| Crystal | Symmetry | Theory | DOS within ~0.2 eV of EF [states/eV per atom] |
|---|---|---|---|
| VCu2 | Cmcm, orthorhombic | HSE | 0.442 |
| TaNbGe | Fmmm, orthorhombic | r²SCAN+SOC | 0.563 |